First-principles data

Formula  Symmetry  Case  Theory  Surface energy γ [J/m²]
Ge2N2O(010) surface  Cmc21, No. 36  11.6 Å film  MACE-MPA-0+D3(BJ) (machine-learned potential)  1.68
InGaSbAs  R3m  (11-20) surface, 4.4 Å film  DFT-PBE  0.26
TaWGe2Si2(100) surface  C2/m, No. 12  8.2 Å film  MACE-MPA-0 (machine-learned potential)  1.53
L12 VPt3(111) surface  -  9.0 Å film  DFT-PBE  1.70